Calculated properties

When Ba3Tm4O9 (space group R32) is calculated with r2SCAN shifted to the HSE06 gap, the refractive index n (λ → ∞) is 1.93, the electronic dielectric constant is 3.74, the index of refraction at 589 nm is 1.97, the long-wavelength birefringence is 0.033, the birefringence Δn at 589 nm is 0.038 and the Abbe's number is 38.